First-principles data

Compound & Method & Charge state with the lowest formation energy at midgap E$_F$ [e] & q$_{max}$ (stable charge states) [e] & Minimum stable charge state [e] \\
\hline
single Cl atom adsorbed on free-standing monolayer 2H-WSe$_2$ under −2% biaxial strain & HSE06 & -1 & 0.00 & -1 \\